When MoSiC2 (P3m1) is calculated with DFT-LDA, the DOS near EF (about ±0.4 eV) is 0.400 states/eV per atom.
We ran PBE+D3(BJ) on monoclinic AgCuAl2 (P2/m, monoclinic) (biaxially strained by +2.4% in the ordered crystal's own (001) plane) and found that its DOS near EF (about ±0.4 eV) is 0.321 states/eV per atom.
We ran PBE+D4 on a neutral La vacancy defect in cubic La4Sb3 (I-43d, cubic) (28-site supercell) (remark: doubtful) and found that its DOS near EF (about ±0.4 eV) is 0.810 states/eV per atom.
When an Ag-for-Ru substitution in cubic TiNbRu2 (Fm-3m, cubic) (1/16 substitution) is calculated with r²SCAN (remark: doubtful), the DOS near EF (about ±0.4 eV) is 0.744 states/eV per atom.
When a neutral Se-on-Sn antisite defect in trigonal Cd2SnSe3 (P-3m1, trigonal) (24-site supercell) is calculated with DFT-LDA, the DOS near EF (about ±0.4 eV) is 0.138 states/eV per atom.
We ran r²SCAN on monoclinic TiTa3Nb2C3 (Cm, monoclinic) and found that its DOS near EF (about ±0.4 eV) is 0.411 states/eV per atom.
We ran GGA-PBEsol on Re2RuB2 (P4/mbm) and found that its DOS near EF (about ±0.4 eV) is 0.590 states/eV per atom.
We ran WC on LaY (P-6m2) and found that its DOS near EF (about ±0.4 eV) is 1.669 states/eV per atom.
When Al substituting for B (site 3 of 3) in hP12-WB2 (P63/mmc) (12.5% Al) is calculated with r²SCAN, the DOS near EF (about ±0.4 eV) is 0.388 states/eV per atom.
We ran GGA-PBE on orthorhombic Zr2SnPbH6 (Amm2, orthorhombic) and found that its DOS near EF (about ±0.4 eV) is 0.207 states/eV per atom.
We ran GGA-PBEsol on a Zr-for-Hf substitution in C15 HfW2 (Fd-3m, cubic) (1/8 substitution) and found that its DOS near EF (about ±0.4 eV) is 0.452 states/eV per atom.
When a Cd-for-Mg substitution in half-Heusler MgCuSn (1/8 substitution) is calculated with LAK, the DOS near EF (about ±0.4 eV) is 0.308 states/eV per atom.
We ran optB88-vdW on a neutral Mo vacancy defect in hexagonal TaMoS2Se2 (P-6m2, hexagonal) (24-site supercell) and found that its DOS near EF (about ±0.4 eV) is 0.691 states/eV per atom.
We ran r²SCAN on a two-dimensional structure of NbSSe (remark: doubtful: the average over energy may be far from the value at the Fermi level itself, and can even change the other way) and found that its DOS near EF (about ±0.4 eV) is 0.687 states/eV per atom.
When neutral H in an interstitial position in cubic columbium carbide (F-43m, cubic) (32-site supercell) is calculated with DFT-LDA, the DOS near EF (about ±0.4 eV) is 0.477 states/eV per atom.
When triclinic Sn6Ge3Si5 (P1, triclinic) is calculated with r²SCAN, the DOS near EF (about ±0.4 eV) is 0.072 states/eV per atom.
We ran DFT-LDA on a Mg-for-In substitution (12-fold site) in tetragonal ordered In0.6Ga0.4 (I4/mmm, tetragonal) (1/15 substitution) (remark: doubtful) and found that its DOS near EF (about ±0.4 eV) is 0.360 states/eV per atom.
When Hf substituting for Zr (site 1 of 2) in Zr4WC5 (R-3m) (1 in 16) is calculated with GGA-PBE, the DOS near EF (about ±0.4 eV) is 0.239 states/eV per atom.
When a Zn-for-Si substitution in orthorhombic TiGeSi (Fdd2, orthorhombic) (1/12 substitution) is calculated with GGA-PBEsol, the DOS near EF (about ±0.4 eV) is 0.408 states/eV per atom.
When the neutral Pd self-interstitial in rhombohedral PdPtTe2 (R3m, rhombohedral) (28-site supercell) is calculated with rev-vdW-DF2, the DOS near EF (about ±0.4 eV) is 0.483 states/eV per atom.
When HfZr4N5 (C2/m) is calculated with vdW-DF-cx, the DOS near EF (about ±0.4 eV) is 0.338 states/eV per atom.
We ran r²SCAN on a Ti-for-Nb substitution in tetragonal niobium diarsenide (I4/mmm, tetragonal) (20% Ti-doped) and found that its DOS near EF (about ±0.4 eV) is 0.461 states/eV per atom.
We ran GGA-PBEsol on a neutral Pt vacancy (next to 8 Al, 5 Pt and 1 Ru) in Ru2Pt2NiAl5 (P4mm) (40-atom cell) and found that its DOS near EF (about ±0.4 eV) is 0.444 states/eV per atom.
When PdInSn (P3m1) is calculated with GGA-PBE, the DOS near EF (about ±0.4 eV) is 0.413 states/eV per atom.
When tetragonal Hf8N5 (P-4m2, tetragonal) is calculated with AM05, the DOS near EF (about ±0.4 eV) is 0.450 states/eV per atom.
We ran DFT-LDA on a Bi-for-Ge substitution (site 2 of 2) in rhombohedral CaMgGe2Si2 (R3m, rhombohedral) (1/8 substitution) and found that its DOS near EF (about ±0.4 eV) is 0.298 states/eV per atom.
We ran r²SCAN on a S-for-N substitution (site 2 of 3) in monoclinic Hf3CN2 (P2/m, monoclinic) (1/8 substitution) and found that its DOS near EF (about ±0.4 eV) is 0.256 states/eV per atom.
When trigonal Hf3S2Se3Te (P3m1, trigonal) is calculated with rev-vdW-DF2 (remark: doubtful), the DOS near EF (about ±0.4 eV) is 0.144 states/eV per atom.
When a Hf-for-Ti substitution in hexagonal TiMoS4 (P-6m2, hexagonal) (1/4 substitution) is calculated with DFT-LDA, the DOS near EF (about ±0.4 eV) is 0.216 states/eV per atom.
We ran GGA-PBE on a Pb-for-Mo substitution (next to 4 Nb and 4 W) in tetragonal NbW2Mo2 (I4mm, tetragonal) (25% Pb-doped) and found that its DOS near EF (about ±0.4 eV) is 0.757 states/eV per atom.
We ran GGA-PBEsol on a neutral Hf vacancy defect (next to 6 C) in cubic Hf4C3N (Pm-3m, cubic) (32-site supercell) and found that its DOS near EF (about ±0.4 eV) is 0.249 states/eV per atom.
When tetragonal GaSnTe2 (P4/mmm, tetragonal) is calculated with revTPSS, the DOS near EF (about ±0.4 eV) is 0.483 states/eV per atom.